Computed values

Crystal & Symmetry & Case & Theory & Remark & Result \\
\hline
reaction W(CH3C(CH2)(CH3)N)((CH3)3CN)(N(CH3)2)2* → W((CH3)3CN)(N(CH3)2)2* + CH3C(CH2)(CH3)N* on W(110) & - & - & RPBE//rev-vdW-DF2 & this method puts whole depositions too far uphill & energy of reaction with all species adsorbed separately -1.61 eV \\
the aqueous cleavage of the Si-O bond of Si(OH)3-OSn(OH)3 (a cluster model of a silicate of Sn) by HF2⁻ & - & 3 further explicit waters, etchant at 1 mol/L, associative path & r2SCAN-D4/SMD//B3LYP-D4 & this method missed its lab check; the change with temperature is unreliable; the metal has fewer neighbors than in many solids, so may react far more easily than its film; the metal may hold too few waters; forms with a further bridge, which can be much lower, were left out & log10 k (Eyring, per bond, k in s⁻¹, 80 °C, 1 M etchant) 5.8 \\
amorphous InGaZnO$_4$ & - & Zn atom (bonded to 4 O; 3.66 Å from the defect) (the lower in coupling of 2 such) at interstitial H (charge -1; as H on metal; nearest metals Ga at 1.6 Å, Ga at 2.1 Å, Zn at 3.3 Å, In at 3.3 Å and Ga at 3.3 Å) & HSE06 on r2SCAN geometries & such values missed their lab check; a learned potential made the glass; usually not the lowest form at this charge & ⁶⁷Zn NMR quadrupolar coupling parameter C_Q -24.5 MHz \\
bare Ru(0001) & - & reaction Ru(cymene)(chd) → Ru(cymene)* + chd* (Ru(cymene)(chd) = (1,3-cyclohexadiene)(p-cymene)ruthenium) at a full inhibitor layer of acetylacetone (enol) (bound by Hacac → C5H7O2* + ½ H2; 2.5 per nm²), 1.57 nm² cell & optB88-vdW//r2SCAN+rVV10 & not checked against measurements; from a constrained structure, not a true saddle; its electronic state is in doubt; the inhibitors move aside, over an unknown barrier & transition-state energy relative to the separated reactants 2.51 eV; transition-state energy relative to the adsorbed state 3.74 eV; change in transition-state energy due to the inhibitor (inhibited − uninhibited, most favorable site on each) 4.57 eV \\
clean Mo(110) & - & HfCl4 adsorbed on a full inhibitor layer of acetic acid (bound by AcOH → C2H3O* + O* + ½ H2; 3.9 per nm²), less one molecule per cell,, 1.54 nm² cell, gas at 10 Pa & transition-state theory on rev-vdW-DF2//r2SCAN+rVV10 & not checked against measurements; with estimated vibrations & log10 of the equilibrium site occupancy (fraction of sites) by the intact molecule at 250 °C, neglecting reactions 0.0 \\
clean Cu(111) & - & reaction [C5H9O2]* + HfCl4 → Cl* + [C5H9O2]HfCl3* at a full inhibitor layer of pivalic acid (bound by tBuCOOH → C5H9O2* + ½ H2; 3.4 per nm²), 1.48 nm² cell & optB88-vdW//r2SCAN+rVV10 & not checked against measurements; the top may be a constrained point on the way into the layer & transition-state energy relative to the separated reactants 0.26 eV \\
polar orthorhombic (Pca21) Hf0.5Zr0.5O2 with Ba on 6.25% of the cation sites and Ta on 12.5% of the cation sites & - & stress-free, one quasi-random Hf13Zr13Ta4Ba2O64 cell, single domain, axis 1 the long one and 3 along the polarization as counted from fluorite & DFT (PBEsol) & not checked against measurements & stress-form piezoelectric constant (e33) -1.51 C/m2; stress-form piezoelectric constant (e31) -2.13 C/m2; stress-form piezoelectric constant (e32) -2.07 C/m2; stress-form piezoelectric constant (e15) -0.30 C/m2; stress-form piezoelectric constant (e24) 0.62 C/m2 \\
gas-phase reaction e + MoO$_2$Cl$_2$ → MoOCl$_2$ + O⁺ + 2e & - & - & CCSD(T)//ωB97X-D3(BJ) & not checked against measurements; a large triples correction & thermodynamic threshold energy at 0 K 19.67 eV \\
wurtzite GaN with Mg on 16.7% of the cation sites and Hf on 16.7% of the cation sites & - & stress-free, one quasi-random Ga32Mg8Hf8N48 cell, uniform polarization reversal through the layered hexagonal structure & DFT (r2SCAN) & the same calculation in r2SCAN+rVV10 missed its lab check; real films switch at far lower fields & intrinsic coercive field for forward switching, from the steepest slope of the energy path 22.5 MV/cm; backward intrinsic coercive field (maximum-slope estimate from the switching path) 23.4 MV/cm \\
the fcc Cu(111) / 6 atomic planes of rock-salt TiN(001) / fcc Cu(111) junction & - & listed from the bottom up, matched at 5:3:5 surface cells, strained by up to 2.3%, each crystal's close-packed rows turned from the last one's by 14° then 14°, the two leads aligned & DFT (r2SCAN) & an idealized interface & interfacial interlayer distance at the upper TiN/Cu interface 2.40 Å; minimum N-Cu distance at the interface between the TiN and the upper Cu 2.13 Å; minimum Ti-Cu distance at the interface between the TiN and the upper Cu 2.63 Å \\
cyclic CH(SiI$_2$)CHCHCHCH adsorbed on Si-terminated NiSi$_2$(111) & - & - & r2SCAN+rVV10//rev-vdW-DF2 & the same calculation in rev-vdW-DF2 missed its lab check & energy of formation from HI(g), SiH$_4$(g), CH$_4$(g) and H$_2$(g) 3.02 eV \\
an isolated pair of neutral Ba atoms & - & lowest electronic state found, relative to the separate atoms & scalar-relativistic r2SCAN & not checked against measurements & pair interaction energy at an interatomic distance of 0.35 Å 10913.8 eV; pair interaction energy at an interatomic distance of 0.4 Å 7529.5 eV; pair interaction energy at an interatomic distance of 0.45 Å 5378.4 eV; pair interaction energy at an interatomic distance of 0.5 Å 3838.7 eV; pair interaction energy at an interatomic distance of 0.6 Å 2098.0 eV; pair interaction energy at an interatomic distance of 0.7 Å 1279.4 eV \\
bond-breaking step that turns adsorbed HCN into adsorbed CN plus hydrogen adatom on Al/Ni-terminated NiAl(110) & - & - & RPBE//rev-vdW-DF2 & - & activation energy (E$_a$) relative to the adsorbed reactant state 1.08 eV; E$_{TS}$ relative to the gas-phase reactant 0.67 eV \\
bare Si(100), with buckled dimers (p(2×2)) & - & band of the symmetric C-H stretch of CH3 bonded to C (4 modes per cell) at the reacting site after the step Hf(NEtMe)4 → Hf(NEtMe)3* + NEtMe*, 1.2 nm² cell & DFT (PBEsol) & not checked against measurements; the product may have lower forms; rough, from few k-points & IR band intensity per simulation cell (sum over both field directions parallel to the surface) 71 km/mol \\
ligand redistribution WCl$_6$(g) + AlI$_3$(g) → WCl$_5$I(g) + AlClI$_2$(g) & - & - & ωB97M-V//ωB97X-D3(BJ) & not checked against measurements & activation enthalpy at 298 K relative to the separated reactants on the singlet surface 11.1 kJ/mol \\
magnesia & Fm$\bar{3}$m, no. 225 & gold-on-magnesium substitution, charge -1 & hybrid DFT (HSE06) & - & separation between the gold atom and each of its 6 nearest oxygen atoms 2.31 Å; Au–O stretching force constant for the 6 nearest O neighbors 5.0 eV/Å² \\